Si-O acid hydrolysis in SiF<sub>3</sub>-OPO(OH)<sub>2</sub> (cluster model of PSG, etchant: H<sub>3</sub>O⁺, solvent: water), 3 further explicit waters, etchant at 1 mol/L, associative path; PBE0-D3(BJ)/SMD//B3LYP-D4 (remark: this method missed its lab check; probably too high, as the hydronium must stay beside the bond); Δ‡G at 25 °C (greatest increase from the reactants or any preceding local minimum, counting those off the path): 29.9 kJ mol⁻¹; base-10 logarithm of the per-bond Eyring rate in s⁻¹ at 25 °C and an etchant concentration of 1 mol L⁻¹: 7.5
gas-phase dissociation HfEt(NMe2)⁻ → Hf(NMe2) + C2H5⁻; ωB97M-V//ωB97X-D3(BJ) (remark: not checked against measurements; more diffuse functions might bind the anion more); ΔE<sub>diss</sub>(0 K): 3.13 eV
product complex of the gas-phase ligand exchange Cu(acac)2 + AlH3 → CuH(acac) + AlH2(acac), doublet; acac: acetylacetonate; ωB97X-D3(BJ); r(Cu–O) of the scissile bond: 3.75 Å; bond order (Mayer) of the Cu–O bond broken on going from reactants to products: 0.00; r(Al–H) of the scissile bond: 3.92 Å; bond order (Mayer) of the Al–H bond broken on going from reactants to products: 0.00; Cu–H distance (bond formed in the reaction): 1.52 Å; bond order (Mayer) of the Cu–H bond formed on going from reactants to products: 0.92
(10-10) 180° domain wall in wurtzite Al<sub>0.667</sub>Mg<sub>0.167</sub>Hf<sub>0.167</sub>N, the zigzag inversion boundary IDB*, one random arrangement of 216 sites; HSE06 on r2SCAN+rVV10 geometries (remark: not checked against measurements); wall energy: 168 mJ/m²; mean E<sub>b</sub> for domain wall motion by one step, wall kept flat: 308 mJ/m²
Y/F co-substituted anatase TiO<sub>2</sub> with 1 Y on the Ti sublattice and 1 F on the O sublattice per 16 f.u., lowest arrangement found, stress-free, space group Pm, the ideal anatase cell's axes a ≤ b; LDA (remark: not checked against measurements; its symmetry isn't settled; includes local shifts around the defects); average Ti polar off-centering along a: 0.000 Å; average polar displacement of Ti along b: 0.004 Å; c component of the average Ti polar displacement: 0.023 Å
amorphous Si<sub>40</sub>C<sub>44</sub>H<sub>60</sub> (SiC:H, [H] = 42 at.%), reaction Si-H + HCl → Si-Cl + H2 of one molecule with one Si-H bond, at one 1.51 Å bond picked as typical, with the attacked Si bonded to 1 H and 3 C, and the leaving H to 1 Si, with the molecule beside it, before it reacts; r2SCAN+rVV10 (remark: the glass is a bond-switching model); net charge on the attacked Si by Bader partitioning: 2.76 e; Bader charge on the leaving H atom: -0.67 e; net atomic charge of the molecule's Cl from Bader analysis: -0.42 e; Bader charge on the transferred H atom: 0.33 e
polar dissociation of an isolated IrCl<sub>2</sub> molecule to IrCl⁺ and Cl⁻ by electron impact; CCSD(T)//ωB97X-D3(BJ) (remark: not checked against measurements); thermodynamic threshold (T = 0 K): 9.47 eV
dissociation of adsorbed CHCHCHCCHCO into adsorbed CCHCHCCHCO and H on Ir(111); harmonic transition-state theory on RPBE//rev-vdW-DF2; log10(k<sub>f</sub>/s⁻¹) at 200 °C: 11.1; log10(k<sub>f</sub>/s⁻¹) at 300 °C: 11.6; log10(k<sub>f</sub>/s⁻¹) at 400 °C: 11.9; log10 k<sub>b</sub> (s⁻¹ per site, unit coverages) at 300 °C: 8.5
amorphous indium gallium zinc oxide with an atomic ratio of In:Ga:Zn = 3:1:2, Zn atom (bonded to 4 O; 3.67 Å from the defect) at interstitial H (charge -1; as H on metal; nearest metals In at 1.8 Å, In at 2.0 Å, In at 2.8 Å, In at 3.0 Å and In at 3.4 Å); LAK on r2SCAN geometries (remark: such values missed their lab check; a learned potential made the glass; usually not the lowest form at this charge; includes a lasting rearrangement of the glass; the sign means little, as η is near 1); ⁶⁷Zn C_Q: 11.2 MHz
low-density non-crystalline InGaZnO<sub>4</sub> (mass density 4.75 g/cm³), O atom (bonded to 2 Ga and 1 Zn; 2.74 Å from the defect) at an O vacancy (charge 0; the missing O was bonded to 2 Ga and 1 Zn; nearest metals Zn at 1.3 Å, Ga at 1.6 Å, Ga at 1.7 Å, Ga at 3.5 Å and In at 3.8 Å); LAK on r2SCAN geometries (remark: such values missed their lab check; a learned potential made the glass); C_Q (e²qQ/h) of ¹⁷O: 4.58 MHz
(110) face of rutile SnO<sub>2</sub> without adsorbates, reaction Sn(CH3COO)* + CH3COOH(g) → Sn(CH3COO)2* + H* (on O) at a top Sn atom (originally bonded to 5 O), 1.29 nm² cell; RPBE//r2SCAN+rVV10 (remark: not checked against measurements; a state may be metastable; sensitive to the slab's thickness); reaction energy of the ligand's uptake: 0.05 eV
Sb-doped 3C-SiC (F-43m, 4.5×10²⁰ cm⁻³, 0.926% of C sites substituted), periodic array of neutral dopants, at the undoped r2SCAN lattice, no spin-orbit coupling; r²SCAN (remark: not checked against measurements); penetration of the Fermi level into the conduction band of the impurity-free host with as many electrons in a uniform positive background: 0.305 eV
CCCHO* dissociation into HCO* and C2* on Mo(110); r2SCAN+rVV10//rev-vdW-DF2 (remark: not checked against measurements); reaction energy relative to isolated adsorbed species, without coadsorbate interactions: -0.54 eV
rutile TiO2 with 1 Al for Ti and 1 F for O in 16 formula units, lowest arrangement found, stress-free, space group Cm, the ideal rutile cell's axes a ≤ b; LDA (remark: the same calculation in PBEsol on the r2SCAN+rVV10 structure missed its lab check); clamped-ion permittivity ε<sub>∞</sub>,a: 6.84; clamped-ion permittivity along the b axis: 6.84; high-frequency dielectric constant along c: 8.21
hydroxylated monoclinic ZrO2(-111), with 4.5 bridging OH per nm², MoO2Cl2 adsorbed on a full inhibitor layer of butanethiol (bound by BuSH + OH* → C4H9S* + H2O; 3.0 per nm²), less one molecule per cell,, 1.33 nm² cell; transition-state theory on optB88-vdW//r2SCAN+rVV10 (remark: not checked against measurements; with estimated vibrations); Arrhenius E<sub>des</sub> for intact molecular desorption at 400 °C: 2.09 eV; base-10 logarithm of the rate constant for desorption of the intact molecule in s⁻¹ at 250 °C: -1.5; base-10 logarithm of the rate constant for desorption of the intact molecule in s⁻¹ at 400 °C: 3.0; base-10 logarithm of the rate constant for desorption of the intact molecule in s⁻¹ at 550 °C: 5.9
one cesium atom on an unsupported 1H-phase WSe<sub>2</sub> monolayer with one selenium vacancy on the upper side, where it lands from above; r2SCAN+rVV10 (remark: this method missed its lab check); z − z<sub>mid</sub>, with z<sub>mid</sub> the mid-plane of the sheet: 3.74 Å
bixbyite In<sub>2</sub>O<sub>3</sub>, Sc-for-In substitution (Sc<sub>In</sub>), C2-symmetric In site, neutral; r²SCAN; Sc off-site displacement Δr: 0.00 Å
Si<sub>0.5</sub>Ge<sub>0.5</sub>(100)(2×1) with two H per dimer (one on each atom), etch step (*Ge)2(*SiH)GeH + F(g) → (*Ge)2(*SiH)Ge• + HF(g) (F• taking H), 1.22 nm² cell; RPBE//r2SCAN+rVV10 (remark: not checked against measurements; one random arrangement of the alloy); reaction energy ΔE<sub>r</sub> (free reactants → free products): -2.97 eV; adsorbed product complex energy with respect to the isolated reactants: -2.95 eV; desorption energy of the gas-phase product: -0.02 eV
the gas-phase ion-pair formation e⁻ + InCl2(SMe) → InCl(SMe)⁺ + Cl⁻ + e⁻; ωB97M-V//ωB97X-D3(BJ) (remark: not checked against measurements); thermodynamic threshold (T = 0 K): 7.59 eV
pristine RuAl(110), C atom (in C4H11NSi; bonded to 3 H and C; C-C 1.52 Å) of reacted SiH3(NEt2) (split into C4H11NSi (on Al and Ru) and 2 × H (on Ru)), coverage 1.00 per nm²; r2SCAN ΔSCF on r2SCAN+rVV10 geometries (remark: not checked against measurements; other products may be lower); initial-state part of the C 1s shift (relative to C bonded to 3 H and C in gaseous SiH3(NEt2), after adding the adsorbate-free surface's work function): 1.04 eV
Al<sub>3</sub>Nb [I4/mmm, No. 139], antisite Al on the Nb sublattice (Al<sub>Nb</sub>), D022 structure; LAK + defect scattering theory (remark: not checked against measurements; only the initial slope, as a whole at.% may add far less; may not be converged with the cell's size); isotropic average of the dilute-limit defect resistivity per at.%: 252 μΩ cm per at.%
unsaturated bond on a C atom bonded to three Si atoms, close to the interface of SiO<sub>2</sub> on 4H-SiC(11-20), 0.9 Å into the 4H-SiC from interface 1; TASK (remark: one site in one model; the same calculation in HSE06 failed its lab check); U_eff = E(q+1) + E(q−1) − 2E(q) at q = 0: 1.85 eV
O vacancy in amorphous In–Ga–Zn–O with a cation ratio In:Ga:Zn of 2:1:3, 162-atom sample no. 2; DD-PBE0 (remark: a learned potential made the glass; not checked against measurements; corrected for the glass's own relaxation); macroscopic migration barrier, highest saddle on the easiest long-range path minus deepest-site energy, q = +2: 0.95 eV
S substituting for Si at the coincidence interface of B20 CoSi(001) with Ta-terminated WC-type TaN(0001), substituting for Si 1.1 Å from the interface plane, one solute atom per 1.54 nm², matched at 8:21 surface cells, rotated by 0°, TaN strained by -0.5% and -1.5%; r²SCAN (remark: not checked against measurements; an idealized interface, with no sites tried inside the TaN; the host has moments that may be an artifact; the interface was relaxed in a higher electronic state); E<sub>seg</sub> relative to a substitutional site in bulk CoSi (negative if bound): -1.17 eV
amorphous SiO2 with 4.1 OH per nm², O atom (in a molecule with no bond to the surface; bonded to H and C; accepting an H bond from O, donating an H bond to O) of intact adsorbed MeOH, coverage 0.69 per nm²; r2SCAN+rVV10 (remark: one small patch, and a learned potential made the glass; the surface is metastable, as it has a lower form); r(O-H): 0.97 Å; r(O-C): 1.43 Å; length of the hydrogen bond accepted from oxygen, measured between H and the acceptor: 1.61 Å; d(H···O) of the donated H-bond: 1.86 Å; vertical position with respect to the top non-H surface atom prior to adsorption: -0.9 Å
intermediate 1 for Si-N cleavage of Si(OH)<sub>2</sub>F-NHSiH<sub>3</sub> (Si3N4 cluster model) by H<sub>3</sub>PO<sub>4</sub> in aqueous solution, 3 further explicit waters, etchant at 1 mol/L, associative path; at this point: adduct; ωB97M-V/SMD//B3LYP-D4; Wiberg bond index of the Si–N bond to the leaving group: 0.73; partial charge on the central Si from IAO population analysis: 1.88 e; intrinsic atomic orbital (IAO) charge of the departing nitrogen: -1.18 e
bare Cu(111), reaction Hf(OtBu)4 → C16H35HfO4* + H* (by C-H scission; Hf(OtBu)4 = tetrakis(tert-butoxo)hafnium), 1.48 nm² cell; optB88-vdW//r2SCAN+rVV10 (remark: r2SCAN+rVV10 missed its lab check on barriers); E<sub>a</sub> from the adsorbed state: 1.44 eV; transition-state energy relative to the separated reactants: 0.15 eV
aqueous cleavage of the Si-Si bond of SiH2(OH)-SiH2BH3⁻ (a cluster model of boron-doped silicon) by F⁻, 3 further explicit waters, etchant at 1 mol/L, associative path; DLPNO-CCSD(T)/CBS//B3LYP-D4 plus ωB97M-V/SMD solvation (remark: this method missed its lab check; the change with temperature is unreliable; continuum solvation is poor at so high a charge); base-10 logarithm of the per-bond Eyring rate in s⁻¹ at 80 °C and an etchant concentration of 1 mol L⁻¹: -8.2
diamond-cubic Ge, O interstitial defect complexed with an O interstitial defect (O<sub>i</sub>–O<sub>i</sub>), at the measured lattice, charge 0, atom: Ge with 2 O at 1.79 Å and 2 Ge at 2.40 Å, 1.8 Å from the defect; r2SCAN ΔSCF (remark: such values missed their lab check; one k-point can split like atoms by about 0.3 eV; r2SCAN's shift here is over 25% off that measured for like bonds); Ge 2p BE shift due to initial-state effects, relative to the perfect lattice: -0.08 eV; final-state contribution to the Ge 2p core-level shift relative to the perfect crystal: 0.54 eV
nitrogen vacancy near the Si<sub>2</sub>N<sub>2</sub>O/Si(001) interface, 4.6 Å into the amorphous Si2N2O from interface 2, at a site bonded to 3 Si; r²SCAN (remark: one site in one model; shallow levels aren't counted); stable charge q for E<sub>V</sub> ≤ E<sub>F</sub> ≤ E<sub>C</sub> of Si: 1 e
N on O's site in amorphous In-Ga-Zn oxide (In:Ga:Zn = 5:1:3), at an O site originally bonded to Zn at 2.06 Å, In at 2.09 Å, In at 2.12 Å, In at 2.46 Å, Fermi level at the conduction band minimum, against ½N2 and ½O2; HISS (remark: a learned potential made the glass; not checked against measurements, and a related check on crystals missed; a single hole may be bound too weakly; one site in one model); E<sub>form</sub>, charge state 0: 4.68 eV
dissociative electron capture by gaseous TiOBr<sub>2</sub> to give TiBr<sub>2</sub> + O⁻; ωB97M-V//ωB97X-D3(BJ) (remark: not checked against measurements; unsure, as CCSD(T) disagrees); thermodynamic threshold (T = 0 K): 4.75 eV